formula, space group, system, theory, remark, result
polar o-phase (Pca21) Hf0.5Zr0.5O2 (111) film with 6 layers of metal ions and vacuum on both sides, -, "polar axis c, Hf and Zr in alternate planes, with 1 × (OH⁻ added on the positive face and H⁺ added on the negative face), doped with 1 Ge for Hf per 45 Å² cell, dopants in the outermost cation layer at the polarization's negative face", r2SCAN+rVV10, not checked against measurements; includes a lasting rearrangement of the host, site-averaged germanium effective coordination number 4.9; mean germanium bond length ⟨d⟩ 1.846 Å; avg. Ge partial charge (Bader) 2.46 e; mean change in the vectors of bonds distant from the dopant sites 0.00 Å
rutile GeO2, P42/mnm, "Al on Ge's site next to Al on Ge's site, charge -1, spin 1/2, about Cs symmetry, nucleus: O with 2 Ge at 1.85 to 1.87 Å and 1 Al at 1.91 Å, 2.67 Å from the atom with the most spin, mean of 2 alike", HSE06, -, p-projected spin magnetization within the atom's PAW sphere 0.023 electrons
trigonal silica (SiO2), P3121, "(01-11) slab, α-quartz structure, 16.7 Å slab, relaxed in the 1×1 cell, cut between atomic planes 0.94 Å apart, with O outermost on both sides, for the O atom 0.93 Å below the outermost atom", r²SCAN, "the slab may have begun to change phase, so it may depend on the thickness; the clean faces are a reconstruction, which may need heat to form; may depend on the slab's thickness; the indices depend on the axes' setting, which may be turned 180° about c from the usual one", outward displacement from the ideal bulk position -0.33 Å; displacement parallel to the surface from the ideal bulk site 1.01 Å; partial charge from Bader analysis -1.63 e; shortest O-Si interatomic distance 1.613 Å
bare Co(0001), -, "N atom (in C2H5N; bonded to 2 C, and to 2 Co of the surface) of the adsorbed product of the step NMe2* → MeN=CH2* + H* (earlier: NMe2 is adsorbed alone), coverage 1.19 per nm²", RPBE ΔSCF on r2SCAN+rVV10 geometries, not checked against measurements; the product may have lower forms, "core-level N 1s binding-energy shift (relative to N bonded to H and 2 C in gaseous HNMe2, after adding the adsorbate-free surface's work function) -1.67 eV"
4H-SiC, P63mc, "vanadium (V, which isn't a vacancy) on Si's site next to interstitial C, 4H polytype, charge +1, spin 1, on the quasi-cubic site of Si, about C3v symmetry, nucleus: Si with 4 C at 1.86 to 1.92 Å, 3.93 Å from the atom with the most spin, mean of 3 alike", r2SCAN on HSE06 geometries, the ground state is unsure, N↑ − N↓ in the atom's Voronoi cell 0.023 electrons
reaction Ni(CH3C(CH2)CH3)Cl* → NiCl* + CH3C(CH2)CH3* on Al-terminated NiAl(100), -, -, harmonic transition-state theory on RPBE//rev-vdW-DF2, "the barrier may be too low, as DFT didn't follow the whole path", "300 °C reverse rate constant per site at unit coverages, log10(k/s⁻¹) 4.0"
clean W(110) surface, -, "O atom (bonded to C) of intact adsorbed tricarbonyl(1,3-cyclohexadiene)ruthenium, surface coverage 0.88 nm⁻²", r2SCAN on r2SCAN+rVV10 geometries, "partly dissociated, with a bond stretched by over 18%; a charge-transfer final state, so the main line may lie higher", "Bader charge on core-ionised O, counting the hole's positive charge -0.73 e; change in adsorbate Bader electron population from the ground state to the core-hole state (overestimates electron transfer) 0.90"
a-HfO2/a-Al2O3 stack, -, O atom (bonded to 1 H at 1.02 Å and 2 Al at 1.77 to 1.83 Å; bonded to the added H; 4.1 Å into the amorphous Al2O3 from the interface) at interstitial H (charge +1; 4.9 Å into the amorphous Al2O3 from the interface) in a stack, r2SCAN ΔSCF on HSE06 geometries, atoms' shifts narrowly missed their lab check; one small model of the interface, ΔBE(O 1s) vs. the interior mean of defect-free amorphous Al2O3 1.60 eV
"F⁻-assisted reaction Si(OSiH3)3-OH + H2O (aq, Si-O cleavage, SiO2 cluster model)", -, "3 additional explicit water molecules, 1 M etchant, associative mechanism", LC-ωPBE-D3(BJ)/SMD//B3LYP-D4, this method missed its lab check, "ΔGRC relative to isolated reactants (T = 25 °C) 20.8 kJ/mol; ΔG‡(TS1) relative to separated reactants (Si–O formation + 2 H transfers, 25 °C) 72.3 kJ/mol; ΔG of the first intermediate (adduct) vs. separated reactants at 25 °C 62.0 kJ/mol; relative Gibbs energy of TS2 (2 H transfers, 25 °C, separated reactants = 0) 69.7 kJ/mol; Gibbs energy ΔG of the 2nd intermediate (addition complex) relative to the infinitely separated reactants at 25 °C 58.1 kJ/mol; free energy at 25 °C of the third activated complex (cleavage of the Si-O bond) with the separated reactants taken as zero 60.7 kJ/mol"
β-silicon nitride, -, "B-Si pair (B_Si–Si_N), at the N site with 3 Si neighbors (average distance 1.73 Å), spin moment 1 μB in the +1 charge state and 0 μB in the 0 charge state", r²SCAN, the same atoms are lower as another defect, ΔQ (+1/0) 1.06 amu^½ Å; maximum atomic displacement between charge states +1 and 0 0.17 Å
H/Si0.5Ge0.5(100)-(2×1) at a coverage of one H on each dimer atom, -, "etch step (*Si)2GeH2 → the surface without it + GeH2(g) (GeH2 leaving; once the site has reacted with 1 H2), at the Ge that starts bonded to H at 1.53, H at 1.54, Si at 2.39 and Si at 2.40 Å, whose 2.40 Å bond breaks, whose 2.39 Å bond breaks, 1.22 nm² cell", HSE06-D3(BJ)//r2SCAN+rVV10, "its k-points omit Γ, so the gap may be too wide; one random arrangement of the alloy", "theoretical initial thin-slab band gap including surface states 2.12 eV; HOMO level of the slab before the etch step (E_vac = 0) -5.26 eV; lowest unoccupied level of the slab relative to the vacuum level before reaction -3.15 eV; theoretical electronic gap of the thin product slab (surface states included, no gas-phase products present) 1.04 eV; vacuum-referenced energy of the slab's highest occupied state after reaction and desorption of any volatile product -5.34 eV; lowest unoccupied energy level of the slab relative to vacuum after the reaction step and removal of any gaseous product -4.31 eV"
hexagonal tungsten carbide (WC), P-6m2, "migration of the Ar interstitial, Ar replacing C at rest, the C atom expelled, slowest diffusion direction, almost isotropic", r2SCAN + harmonic transition-state theory, "not checked against measurements; the small cell strains the interstitial, raising its energy; the small cell strains the saddle, raising its energy; most of the impurity would be trapped at vacancies, so a measured diffusivity would be lower", common logarithm of the diffusion constant in m² s⁻¹ at 100 °C -47.1; common logarithm of the diffusion constant in m² s⁻¹ at 400 °C -29.2; common logarithm of the diffusion constant in m² s⁻¹ at 800 °C -21.0; diffusion activation energy Q (from the slope of the Arrhenius plot at 400 °C) 2.96 eV; log10 of the diffusion pre-exponential factor D0 (m²/s) at 400 °C -7.0
gaseous AlF3(py), -, name: trifluoro(pyridine)aluminium, G0W0@ωB97X-D3(BJ)//ωB97X-D3(BJ), not checked against measurements, "vertical ionization energy from occupied level 14 (counted from the HOMO, degenerate levels as one) 17.5 eV; vertical ionization energy from occupied level 15 (counted from the HOMO, degenerate levels as one) 17.7 eV; vertical ionization energy from occupied level 16 (counted from the HOMO, degenerate levels as one) 19.4 eV; vertical ionization energy from occupied level 17 (counted from the HOMO, degenerate levels as one) 22.1 eV; vertical ionization energy from occupied level 18 (counted from the HOMO, degenerate levels as one) 25.7 eV; vertical ionization energy from occupied level 19 (counted from the HOMO, degenerate levels as one) 26.7 eV"
monoclinic hafnium oxide, -, "Mg-Li pair (Mg_Hf–Li_i), charge 0, spin 1/2, about C1 symmetry, nucleus: O with 1 Li at 1.97 Å and 3 Hf at 2.08 to 2.25 Å, 2.63 Å from the atom with the most spin", HSE06, "this charge is never the stable one; the sign means little, as η is near 1", ¹⁷O NQCC 1.88 MHz; η_EFG 0.93
Sn-doped SrZrO3 perovskite (4 Sn replacing Zr per 8 f.u.), -, "one stress-free SQS supercell, P-1 symmetry, apc ≤ bpc ≤ cpc", GGA-PBEsol, not checked against measurements, a-axis lattice constant 4.061 Å; b 4.069 Å; c-axis length 4.070 Å; Vf.u. 67.27 Å³; mean interoctahedral B–X–B bond angle 156.2 °; maximum angular distortion of the unit cell from 90° 0.4 °
fluorinated β-Ga2O3 (010) surface with an F coverage of 11.6 nm⁻², -, "ligand transfer F* + Ga(NMe2)3 → NMe2* + GaF(NMe2)2, which hands NMe2 to a top Ga atom (originally bonded to 3 F and 2 O), 1.37 nm² surface cell", HSE06-D3(BJ)//r2SCAN+rVV10, "r2SCAN+rVV10 missed its lab check on barriers; a higher saddle may lie on the way; the surface is metastable, as it has a lower form", "activation energy from the adsorbed state 1.53 eV; transition state energy with respect to the separated reactants -2.17 eV; Ea,rev (from the adsorbed products) 1.41 eV; overall barrier including desorption (largest rise from any state to a later one) 2.45 eV"